We ran r²SCAN on r²SCAN+rVV10 geometries on a t-HfO₂ (001) slab in vacuum (P42/nmc, 6 cation layers) (clean (2×1) slab, indexed to a 3.6 Å × 3.6 Å × 5.2 Å cell) (remark: not checked against measurements; it may have no barrier to the lower form; only metastable) and found that its surface energy (mean of both faces) is 1.48 J/m², its relative energy ΔE referenced to monoclinic P21/c bulk is 539.3 meV per cation and its magnitude of the vacuum-level offset between the two faces is 0.00 eV.
We ran r²SCAN+rVV10 on a freestanding ZrO₂ membrane with (011) faces and 8 cation layers, derived from the centrosymmetric Pbcn polymorph (indexed in a 5.0 × 5.6 × 5.2 Å basis, double-sided H₂O adsorption, 2 per side per 38 Å² cell) (remark: this method missed its lab check; the Pbcn crystal isn't quite a minimum; it may have no barrier to the lower form; only metastable) and found that its surface energy (mean of both faces, relative to the crystal and free H2O at 0 K) is 0.41 J/m².
We ran r²SCAN+rVV10 on rescaled PBEsol geometries on a (1 1 2) slab of NiSi₂ (CaF2 type, unreconstructed, vicinal of (111), intact Si-Ni-Si terrace layer, 2nd lowest-energy edge (PBEsol, midpoint μ), min. CN = 5 at Si, ΔN_Si = +1 per period vs. bulk + terraces) (remark: not checked against measurements) and found that its surface energy (chemical potentials midway between the pure elements' limits) is 1.76 J/m².
When the 6-cation-layer unsupported (001) slab of anatase TiO₂ (space group I41/amd) (equilibrium in-plane lattice, per-area values based on the as-cut area, adsorbate-free) is calculated with HSE06 on r²SCAN+rVV10 geometries (remark: not checked against measurements), the surface energy (mean of both faces) is 0.87 J/m² and the magnitude of the vacuum-level offset between the two faces is 0.00 eV.
When a free-standing (100) film of 6 cation layers cut from antipolar orthorhombic (Pbca) Hf0.5Zr0.5O2 (indexed on a 10.0 × 5.2 × 5.1 Å cell, Hf and Zr in alternate planes, with 1 H2O taken up on each face per 27 Å² cell) is calculated with one-shot HSE06 on r²SCAN+rVV10 orbitals and geometries (remark: the same calculation in r2SCAN+rVV10 missed its lab check), the surface energy (mean of both faces, relative to the crystal and free H2O at 0 K) is 0.80 J/m² and the binding energy per adsorbed H₂O relative to the pristine film (negative for favorable binding) is -1.732 eV.
We ran RPBE//rev-vdW-DF2 on the (102) surface of Ni2Si [Pnma] (outer planes as cut: Si/Si/Si/Si at depths of 0.0/0.1/0.2/0.3 Å, axes: 5.0 × 3.7 × 7.0 Å) (remark: not checked against measurements) and found that its surface energy (at mid-range chemical potentials) is 1.95 J/m².
When a freestanding (110)-oriented film of rocksalt ZnO (Fm-3m, 16 cation layers thick) (adsorbate-free) is calculated with r²SCAN+rVV10 (remark: not checked against measurements), the surface energy (mean of both faces) is 2.02 J/m², the formation energy E_f with respect to bulk wurtzite (P63mc) is 349.9 meV per cation, the energy of the crystal that it was cut from relative to the bulk wurtzite (P63mc) phase is 148.0 meV per cation and the magnitude of the vacuum-level offset between the two faces is 0.00 eV.
When the (01-18) surface of Co [P63/mmc] (unreconstructed, vicinal to (0001)) is calculated with r²SCAN+rVV10 on rescaled PBEsol geometries (remark: not checked against measurements), the surface energy is 2.81 J/m². Experiment gives Co (Fm-3m) a mean surface energy of 1.95 J/m² (solid-vapour, near melting point).
When a (0 1 1) slab of HfSi [Pnma] (outer planes as cut: Hf2/Si2/Si2/Hf2 at depths of 0.0/0.8/1.5/2.3 Å, axes: 6.9 × 3.8 × 5.2 Å) is calculated with r²SCAN+rVV10//rev-vdW-DF2 (remark: not checked against measurements), the surface energy is 2.53 J/m².
We ran optB88-vdW//rev-vdW-DF2 on a (1 1 1) slab of TiSi₂ [Fddd] (outer planes as cut: Ti/Si/Si/Si at depths of 0.0/0.3/1.3/1.5 Å, axes: 4.8 × 8.3 × 8.5 Å) (remark: not checked against measurements; in this method the crystal is unstable against its neighbouring phases) and found that its surface energy is 2.21 J/m².
We ran one-shot HSE06 on r²SCAN+rVV10 orbitals and geometries on C2/m β-Ga₂O₃ as a free-standing (2̄01) film of 6 cation layers (orientation referred to a 12.2 Å × 3.0 Å × 5.8 Å cell, 2×1 periodic cell, after adsorption of 1 H₂O per 45 Å² on each face) (remark: the same calculation in r2SCAN+rVV10 missed its lab check) and found that its surface energy (mean of both faces, relative to the crystal and free H2O at 0 K) is 0.42 J/m² and its binding energy per adsorbed H₂O relative to the pristine film (negative for favorable binding) is -1.463 eV.
We ran LDA on rescaled PBEsol geometries on the (3 2 1̄) face of W [Im3̄m] (vicinal to (110), no surface reconstruction) (remark: not checked against measurements) and found that its surface energy is 3.92 J/m².
When a (1 1 0) slab of Al₂Cu [I4/mcm] (outer planes as cut: Cu2/Al/Al2/Al at depths of 0.0/0.8/2.1/3.5 Å, axes: 6.0 × 6.0 × 4.9 Å) is calculated with RPBE//rev-vdW-DF2 (remark: not checked against measurements), the surface energy (at mid-range chemical potentials) is 1.63 J/m².
We ran optB88-vdW//rev-vdW-DF2 on the (10-10) surface of VSi2 [P6222] (outer planes as cut: V2/Si/Si2/V at depths of 0.0/0.7/1.3/2.0 Å) (remark: not checked against measurements) and found that its surface energy (at mid-range chemical potentials) is 3.09 J/m².
When a substrate-free alpha-Al₂O₃ film (R3̄c corundum) with (0001) orientation and 8 layers of cations (indexed in a 4.8 × 4.8 × 13.0 Å basis, double-sided H₂O adsorption, 1 per side per 20 Å² cell) is calculated with r²SCAN on r²SCAN+rVV10 geometries (remark: the same calculation in r2SCAN+rVV10 missed its lab check), the surface energy (mean of both faces, relative to the crystal and free H2O at 0 K) is 0.54 J/m² and the binding energy per adsorbed H₂O relative to the pristine film (negative for favorable binding) is -1.677 eV.
When a (4 3 0) slab of AlRu [Pm3̄m] (off-axis (110), non-reconstructed, step termination of second-lowest PBEsol energy at midpoint μ, min. coordination 8 at Ru, Al deficiency of 0.5 atoms/period after accounting for bulk and terraces) is calculated with r²SCAN+rVV10 on rescaled PBEsol geometries (remark: not checked against measurements; run without spin, though a magnetic state lies lower), the surface energy (chemical potentials midway between the pure elements' limits) is 3.15 J/m².
When the (3 3 2̄) face of WSi₂ (C11b structure, unreconstructed, vicinal to (110), lowest-energy edge termination in PBEsol at midway chemical potentials, whose least coordinated atom is Si with 5 neighbours, with 1 more Si atom per period than the crystal and its terraces would have) is calculated with PBEsol (remark: not checked against measurements), the surface energy (chemical potentials midway between the pure elements' limits) is 2.48 J/m².
We ran LDA on r²SCAN+rVV10 geometries on a free-standing (11-20) film of 10 cation layers cut from wurtzite (P63mc) AlN (with 1 H2O taken up on each face per 27 Å² cell) (remark: the same calculation in r2SCAN+rVV10 missed its lab check) and found that its surface energy (mean of both faces, relative to the crystal and free H2O at 0 K) is 0.76 J/m² and its binding energy per adsorbed H₂O relative to the pristine film (negative for favorable binding) is -3.033 eV.